Computed values

At the r2SCAN meta-GGA level, Ag2HgSnS3Se (Cm) shows a lowest optical phonon frequency at Γ (imaginary shown as negative) of 19.86 cm⁻¹.